First-principles data

| crystal | space group | functional | result |
|---|---|---|---|
| defect stannite zinc indium selenide | I4̄2m | r²SCAN+rVV10 | electron effective mass in the ab plane 0.14 mₑ; me* along c 0.19 mₑ |
| Ta3N5 | Cmcm | DFT (r2SCAN) | effective mass of electrons along the crystallographic a axis 0.21 mₑ; me* along c 0.86 mₑ; me* along b 3.6 mₑ |
| orthorhombic RbLi₂Br₂Cl | Cmcm | r²SCAN+rVV10 | effective mass of electrons along the crystallographic a axis 0.40 mₑ; me* along b 0.40 mₑ; me* along c 0.41 mₑ |
| Ca7CoN6 | Pbcn | DFT (r2SCAN) | me* along b 2.8 mₑ; me* along c 4.7 mₑ |
| triclinic CsMoH₂Cl₈ | P1̄ | r²SCAN+U+rVV10 | effective mass of electrons along the crystallographic a axis 2.0 mₑ; me* (4° from [011]) 22 mₑ |
| MgSb2Te4 | R-3m | r²SCAN+rVV10 | electron effective mass in the ab plane 0.20 mₑ; me* along c 0.27 mₑ |
| orthorhombic CuFeAlO₄ | C222₁ | r²SCAN+U | effective mass of electrons along the crystallographic a axis 7.2 mₑ; me* along c 16 mₑ |
| triclinic C₁₃H₁₅ClN₄O₃ | P1 | r²SCAN+rVV10 | electron m* at 7° relative to the a axis 7.7 mₑ; electron effective mass at 13° from the normal to the ac plane 19 mₑ |
| trigonal RbIrIO₆ | P312 | DFT (r2SCAN) | electron effective mass in the ab plane 5.0 mₑ |
| rhombohedral FrTl(SeO₄)₂ | R3̄ | DFT (r2SCAN) | electron effective mass in the ab plane 0.60 mₑ; me* along c 1.1 mₑ |
| monoclinic strontium magnesium tungstate | C2/m | DFT (r2SCAN) | me* along b 1.1 mₑ; me* along c 1.1 mₑ; electron effective mass perpendicular to the bc plane 2.5 mₑ |
| monoclinic Cs₂NaInI₄ | P2/m | r²SCAN+rVV10 | me* along b 0.39 mₑ; electron m* at 7° relative to the a axis 0.56 mₑ; electron effective mass along a direction 7° from the reciprocal axis c* 1.6 mₑ |
| triclinic C₁₆H₁₈ClN₃O₂ | P1̄ | r²SCAN+rVV10 | electron m* at 2° relative to the a axis 17 mₑ |
| α-triphosphorus pentanitride | C2/c | DFT (r2SCAN) | electron m* at 2° relative to the a axis 0.51 mₑ; me* along b 0.97 mₑ; electron effective mass along a direction 2° from the reciprocal axis c* 7.8 mₑ |
| monoclinic CdVI₄ | C2/m | r²SCAN+U+rVV10 | effective mass of electrons at an angle of 6° to the crystallographic c axis 0.41 mₑ; me* along b 0.56 mₑ; mn* at 6° to the bc-plane normal 2.5 mₑ |
| monoclinic Sr₃ZrV₂O₉ | C2 | r²SCAN+U | me* along b 0.65 mₑ; me* (21° from [101]) 1.8 mₑ |
| Tl2Ca4O6(CO3) | Imm2 | DFT (r2SCAN) | me* along b 0.52 mₑ; effective mass of electrons along the crystallographic a axis 0.64 mₑ; me* along c 0.66 mₑ |
| monoclinic GeIrS | P2₁/c | DFT (r2SCAN) | me* along b 0.59 mₑ; me* (4° from [101]) 0.89 mₑ; me* (6° from [101̄]) 1.2 mₑ |
| trigonal RbPdIO₆ | P312 | DFT (r2SCAN) | electron effective mass in the ab plane 2.4 mₑ; me* along c 41 mₑ |
| orthorhombic CuPtSbS₃ | P2₁2₁2₁ | DFT (r2SCAN) | me* along c 0.43 mₑ; me* along b 0.62 mₑ; effective mass of electrons along the crystallographic a axis 1.3 mₑ |
| monoclinic Ca₂CrNbO₆ | P2₁/c | r²SCAN+U | me* along b 0.65 mₑ; effective mass of electrons along the crystallographic a axis 0.83 mₑ; conduction-band effective mass normal to the (001) plane 3.1 mₑ |
| Mg3V2O8 | R-3m | DFT (r2SCAN) | electron effective mass in the ab plane 9.6 mₑ; me* along c 5.8 mₑ |
| tetragonal CsIrO₄ | I4₁/a | DFT (r2SCAN) | electron effective mass in the ab plane 19 mₑ; me* along c 27 mₑ |
| monoclinic BiCoO(PO₄) | P2₁/c | r²SCAN+U | effective mass of electrons at an angle of 7° to the crystallographic c axis 30 mₑ |